{"compound": "HfSnO4", "space_group": "P2/c", "system": "(111) surface, against: InP", "method": "band alignment (HSE06, as a correction to r²SCAN)", "remark": "about 0.3 eV less on a face of like energy", "barrier for holes from InP by HSE06 [eV]": 3.02}
{"compound": "AgBiW2O8", "space_group": "C2/m", "system": "(110) surface", "method": "band alignment (HSE06, as a correction to r²SCAN)", "remark": "about 1.0 eV less on a face of like energy", "barrier for holes from InP by HSE06 [eV]": 1.81}
{"compound": "BaNd2NiO5", "space_group": "Immm", "system": "(010) surface", "method": "band alignment (HSE06, as a correction to r²SCAN)", "remark": "about 0.9 eV less on a face of like energy; 4f levels left out", "barrier for holes from InP by HSE06 [eV]": 0.39, "limiting barrier from InP by HSE06 at the most stable face [eV]": 0.39}